First-principles data

According to r2SCAN+rVV10, a (010) slab of K₂Na(CO₃)(HCO₃)·2H₂O [Pnma] (K termination above O) has an E_surf of 0.35 J m⁻².
According to r2SCAN meta-GGA, a neutral missing tin atom in PdSn₃ [Cmce] (site 8f at 0 0.16 0.34, Sn-rich) has an energy of formation of 0.48 eV.
According to r2SCAN meta-GGA, a (110) slab of Ba₅Ag₂ [C2/c] (Ba termination above BaAg) has an E_surf of 0.42 J m⁻².
At the HSE06 hybrid DFT level, a missing oxygen atom adjacent to a tungsten-on-hafnium substitution in ordered Hf₀.₅Zr₀.₅O₂ [Pc] (an ordered alloy) shows a binding energy (Fermi level at the host's own trapped hole's level, positive means attraction) of 0.18 eV, a binding energy (E_F = E_v + E_g/2, positive means attraction) of 0.18 eV and a binding energy (neutral defects, positive means attraction) of 0.87 eV.
At the r2SCAN meta-GGA level, a (110) slab of pyrochlore calcium pyrotantalate (a half-occupied layer of O termination above a half-occupied layer of CaTa, a half-occupied layer of O and CaTaO₃) shows an E_surf of 1.39 J m⁻².
According to r2SCAN meta-GGA, the (11-20) surface of AlGeP [P3m1] (ending in AlGeP over AlGeP, from the bulk band edges) has an electron affinity χ of 3.99 eV.
At the r2SCAN+rVV10 level, MoTeSe [R3m] shows a computed monolayer bandgap E_g of 1.38 eV.
According to r2SCAN with HSE06 band edges, a magnesium-on-sodium substitution in Na₅Nd₄Si₄O₁₆F [I-4] (site 8g at 0.09 0.39 0.48) (remark: further charges may be stable) has a number of unpaired electrons in the +1 charge state of 0.00 and a number of unpaired electrons in the 0 charge state of 1.
According to r2SCAN with HSE06 band edges, a magnesium-on-copper substitution in SrCuAs [P6₃/mmc] (in the growth that favours it most) has an E_form (E_F at midgap) of 1.29 eV.
At the r2SCAN meta-GGA level, the (101) surface of Cu2AlBSe4 [I-4] (ending in Cu over Se, from the bulk band edges) shows an electron affinity χ of 3.24 eV.
According to r2SCAN with HSE06 band edges, a missing sulfur atom in CuAlTeS [Cc] (in the growth that favours it most) has an E_form (E_F at midgap) of 1.94 eV.
At the r2SCAN meta-GGA level, a (110) slab of Cu₂AlBS₄ [I-4] (CuBS₂ termination above S, from the bulk band edges) shows an electron affinity χ of 3.44 eV.